## BaCa3Rh6Cu2 in R3m
HSE results
DOS within ~0.4 eV of EF: 0.616 states/eV per atom

## CrAl12 in Im-3, on the lattice of CrPd12
r²SCAN results
DOS within ~0.4 eV of EF: 0.366 states/eV per atom

## trigonal barium iron tin oxide Ba3FeSn2O9 in P-3m1, trigonal, 10 GPa
MS2 results
DOS within ~0.4 eV of EF: 0.095 states/eV per atom
near-EF spin polarization: 83.75 %
maximum spin magnetic moment on a single atom: 3.351 Bohr magnetons

## tetragonal titanium nickel zinc germanide TiNi4Zn2Ge in P4/mmm, tetragonal, P4/mmm-ordered, unlike-pair fraction 33%
HSE results
DOS within ~0.4 eV of EF: 0.444 states/eV per atom

## cubic Pt-Ir compound Pt7Ir in Fm-3m, cubic
HSE results
DOS within ~0.4 eV of EF: 1.080 states/eV per atom

## rhombohedral hafnium zirconium nitride HfZr6N7 in R-3m, rhombohedral, 6 GPa
r²SCAN results
DOS within ~0.4 eV of EF: 0.315 states/eV per atom

## orthorhombic Mn-Fe-Pt-Ni compound MnFePtNi in Pmmm, orthorhombic, +1.5% (001) biaxial strain
r²SCAN results
DOS within ~0.4 eV of EF: 0.627 states/eV per atom
maximum spin magnetic moment on a single atom: 3.690 Bohr magnetons

## orthorhombic Ga2ZnIr2Co2Fe in Imma, orthorhombic
HSE results
DOS within ~0.4 eV of EF: 0.284 states/eV per atom
near-EF spin polarization: -12.87 %
maximum spin magnetic moment on a single atom: 3.382 Bohr magnetons

## orthorhombic Ti-Cu-Al compound Ti5Cu6Al in Immm, orthorhombic, -0.8% (010) biaxial strain
HSE results
DOS within ~0.4 eV of EF: 0.441 states/eV per atom
near-EF spin polarization: -0.73 %
maximum spin magnetic moment on a single atom: 1.105 Bohr magnetons

## NbS2 in P63/mmc, -3% uniaxial strain along [11-20]
r2SCAN+D3(BJ) results
DOS within ~0.4 eV of EF: 0.555 states/eV per atom
ΔE vs. the undeformed cell: 9.187 meV per atom
σ (uniaxial, tension positive): -5.432 GPa

## BaO6 in C2/c
r²SCAN results
DOS within ~0.4 eV of EF: 0.615 states/eV per atom

## MoSn2 in Fddd
BLYP results
DOS within ~0.4 eV of EF: 0.522 states/eV per atom

## Hf5Ga3 in P63/mcm
GGA-PBEsol results
DOS within ~0.4 eV of EF: 0.746 states/eV per atom

## trigonal Co-Pt-Cu compound Co3Pt4Cu5 in P3m1, trigonal, keeping the Co3Ag4Cu5 lattice
r2SCAN+rVV10 results
DOS within ~0.4 eV of EF: 0.674 states/eV per atom
near-EF spin polarization: -30.55 %
maximum spin magnetic moment on a single atom: 2.127 Bohr magnetons

## trigonal Co-Ag-Cu-Sn compound CoAg2Cu3Sn6 in P3m1, trigonal
AM05 results
DOS within ~0.4 eV of EF: 0.428 states/eV per atom

## tetragonal Cr-Au compound CrAu3 in I4/mmm, tetragonal
GGA-PBEsol results
DOS within ~0.4 eV of EF: 0.330 states/eV per atom
maximum spin magnetic moment on a single atom: 3.494 Bohr magnetons
orbital magnetic moment of the most magnetic element: -0.037 Bohr magnetons
isotropic shear modulus μ (Hill approximation): 50.04 GPa
Young's modulus E in the Hill approximation: 136.1 GPa
Poisson's ratio (Hill): 0.360

## monoclinic gallium telluride Ga5Te6 in C2/m, monoclinic
HSE results
DOS within ~0.4 eV of EF: 0.255 states/eV per atom

## trigonal Ag-Pd-Au-In compound AgPdAu2In in P3m1, trigonal, keeping the CoPdAu2In lattice
mTASK results
DOS within ~0.4 eV of EF: 0.284 states/eV per atom

## orthorhombic Ti-Nb-Rh-Cu compound TiNbRh2Cu in Ama2, orthorhombic
r²SCAN results
DOS within ~0.4 eV of EF: 0.708 states/eV per atom

## La2CuO4 in Cmce, +3% uniaxial strain along [010], other dimensions held
vdW-DF results
DOS within ~0.4 eV of EF: 0.144 states/eV per atom

## tetragonal hafnium molybdenum silicide Hf4MoSi3 in I4/mcm, tetragonal, +1.6% (110) biaxial strain
WC results
DOS within ~0.4 eV of EF: 0.568 states/eV per atom

## Ir2Pd2CoNi3Si4 in Fmm2, +2.25% shear strain between [010] and [100]
r²SCAN results
DOS within ~0.4 eV of EF: 0.485 states/eV per atom
ΔE vs. the undeformed cell: 2.118 meV per atom
shearing stress (τ): 2.458 GPa

## trigonal VTi3C2P2 in P-3m1, trigonal
HSEsol results
DOS within ~0.4 eV of EF: 0.323 states/eV per atom

## orthorhombic Ti-Ir-Al compound Ti5Ir6Al in Immm, orthorhombic
HSE12 results
DOS within ~0.4 eV of EF: 0.279 states/eV per atom